With r²SCAN, we obtain for a Ga vacancy with added 2 H near the interface of Al2SiO5 on GaN(0001) (Al2SiO5/GaN interface 1, gallium-polar (0001) orientation of the GaN, 3.5 Å into the GaN) (remark: one site in one model; this method missed its lab check) a length of the N-H bond, charge -1 of 1.026 Å, a harmonic-approximation N-H stretch wavenumber ν̃ at q = -1 of 3342 cm⁻¹, an anharmonic ν(N-H), q = -1 of 3170 cm⁻¹, a harmonic N–²H stretching frequency, charge state -1 of 2442 cm⁻¹ and an anharmonic N–D stretching-mode wavenumber (q = -1) of 2350 cm⁻¹.